Simulation summary

1. Ti₄Pt₄AlInSb₂ [I-4, No. 82]: MS0 mixing energy relative to Ti₂Pt₂InSb and Ti₂Pt₂AlSb in the I-42d structure -1.202 meV/atom